Computed values

Calculations on the reaction Ta(NH2)I3* + H* → Ta(NH2)I2* + HI* on N-terminated ε-TaN(10-11) with RPBE//rev-vdW-DF2 (remark: this method puts whole depositions too far uphill) yield a reaction energy at infinite separation of the adsorbed species of 1.67 eV.

Calculations on the reaction In-O + HBr → In-Br + H-O of one molecule with one In-O bond in non-crystalline InGaZnO4 (at one 2.2 Å bond picked as typical, with the attacked In bonded to 5 O, and the leaving O to 2 Zn and 2 In at angles of 103°, 104° and 105° to the bond) with r2SCAN+rVV10 (remark: this method missed its lab check on reaction energies; a learned potential made the glass; other bonds change too; the search is unsure in glasses with a metal; the molecule falls apart with no barrier) yield a reaction energy ΔE referenced to the isolated molecule and the bare glass, negative if favorable of 1.31 eV.

Calculations on the reaction Ga-O + HBr → Ga-Br + H-O of one molecule with one Ga-O bond in amorphous Ga2O3 (at one 1.79 Å bond picked for a low transition state and for a low product, with the attacked Ga bonded to 4 O, and the leaving O to 2 Ga at an angle of 103° to the bond) with r2SCAN on r2SCAN+rVV10 geometries (remark: the same calculation in r2SCAN+rVV10 missed its lab check on reaction energies; a learned potential made the glass; other bonds change too; the search is unsure in glasses with a metal; the molecule falls apart with no barrier; the attacked bond doesn't fully break) yield a reaction energy ΔE referenced to the isolated molecule and the bare glass, negative if favorable of -1.22 eV.

With rev-vdW-DF2 on r2SCAN+rVV10 geometries, we obtain for the reaction Si-O + H2 → Si-H + H-O of one molecule with one Si-O bond in amorphous ZrSiO4 (lowest found in a search over such bonds) (remark: the same calculation in r2SCAN+rVV10 missed its lab check on reaction energies; a learned potential made the glass; the search is unsure in glasses with a metal) a reaction energy ΔE referenced to the isolated molecule and the bare glass, negative if favorable of 0.52 eV.

With optB88-vdW//rev-vdW-DF2, we obtain for CF2O* → CFO* + F* on Ir(100) (remark: not checked against measurements) a reaction energy at infinite separation of the adsorbed species of -0.90 eV.

With rev-vdW-DF2, we obtain for CH2NHC* dissociation to CHNHC* + H* on the CoSi2(110) surface exposing both Co and Si (remark: not checked against measurements) a reaction energy at infinite separation of the adsorbed species of 0.04 eV.

Calculations on the reaction Rh(CH2CHCHCH2)(Cp)* + O* → Rh(CH2CHCHCH2)* + cyclo[CH(O)CHCHCHCH]* on Rh(100) with r2SCAN+rVV10//rev-vdW-DF2 (remark: this method puts whole depositions too far uphill; an adsorbate's ring lies on the surface, and has nearly left its metal) yield a reaction energy at infinite separation of the adsorbed species of 0.13 eV.

Calculations on the reaction Si-O + CH3OH → Si-OCH3 + H-O of one molecule with one Si-O bond in amorphous organosilicate dielectric (SiCOH) with a CH2 bridge fraction of 0.25 (model composition Si32C16O48H32) (at one 1.62 Å bond picked as typical, with the attacked Si bonded to 4 O, and the leaving O to 2 Si at an angle of 128° to the bond) with r2SCAN on r2SCAN+rVV10 geometries (remark: the same calculation in r2SCAN+rVV10 missed its lab check on reaction energies; the glass is a bond-switching model) yield a reaction energy ΔE referenced to the isolated molecule and the bare glass, negative if favorable of 1.46 eV.

Calculations on the reaction Al(N(CH3)2)2(dmap)* → Al(N(CH3)2)(dmap)* + N(CH3)2* on Al/Cu-terminated η2-CuAl(001) (axes b < c < a) (dmap: 1-dimethylamino-2-propoxide) with rev-vdW-DF2 (remark: this method puts whole depositions too far uphill) yield a reaction energy at infinite separation of the adsorbed species of 0.12 eV.

With rev-vdW-DF2, we obtain for the Cu(111) surface reaction CpH_ads → Cp_ads + H_ads (remark: not checked against measurements) a reaction energy at infinite separation of the adsorbed species of -0.39 eV.

With rev-vdW-DF2//r2SCAN+rVV10, we obtain for the reaction Al(CH3)3(g) + H* → Al(CH3)2* + CH4(g) (exchange with a surface group; the molecule's C atom bonds to the surface group's H atom, and the rest of the molecule stays on the surface) at a surface In atom on H-covered InN(0001) (H on three top atoms in four, 1.30 nm² cell) (remark: not checked against measurements; a carrier lies partly on the slab's underside; a structure isn't fully relaxed; its electronic state is in doubt; other bonds change too; the product isn't quite the equation's) an energy change on going from the separated reactants to the separated products of -1.51 eV and a ΔE_des of the gaseous product of 0.17 eV.

Calculations on the ligand transfer F* + CF3COOH → CF3COO* + HF, which hands CF3COO to a top Zn atom (originally bonded to 4 F and 1 O) on fluorinated wurtzite ZnO (10-10) surface with an F coverage of 11.9 nm⁻² (1.34 nm² cell) with r2SCAN+rVV10 (remark: not checked against measurements; the product has a lower form; the surface is metastable, as it has a lower form) yield an energy change of reaction, separated reactants to products after desorption of -0.04 eV and an energy change on desorption of the gaseous product of 0.60 eV.

With RPBE//rev-vdW-DF2, we obtain for the reaction Si2H6* → SiH3SiH2* + H* on Si-terminated IrSi(011) (axes b < a < c) precovered with 2.5 CH2CHCH2 per nm² (1.57 nm² cell) (remark: not checked against measurements; it may split as it lands) a reaction energy at infinite separation of the adsorbed species of -1.22 eV.

With r2SCAN+rVV10//rev-vdW-DF2, we obtain for the reaction CH3CH2OH* → CH2CH2OH* + H* on Ru(0001) precovered with 11.8 F per nm² (1.02 nm² cell) (remark: not checked against measurements) a reaction energy at infinite separation of the adsorbed species of 1.44 eV.

Calculations on the decomposition of adsorbed SiH4 to adsorbed SiH3 and adsorbed H on silicon-terminated Mo3Si(110) with 17.7 preadsorbed silicon atoms per square nanometer (1.35 nm² cell) with RPBE//rev-vdW-DF2 (remark: not checked against measurements; the surface itself rearranges; the layer rearranges into a lower form than its reference; the search may have missed a lower arrangement of the layer) yield a reaction energy at infinite separation of the adsorbed species of -0.65 eV.

Calculations on NiCl2* → NiCl* + Cl* on H-precovered Ni/Si-terminated NiSi(111) (2.6 H/nm²) (1.16 nm² cell) with optB88-vdW//rev-vdW-DF2 (remark: this method puts whole depositions too far uphill; the layer rearranges into a higher form than its reference, and a lower one may exist; it may split as it lands) yield a reaction energy at infinite separation of the adsorbed species of -0.21 eV.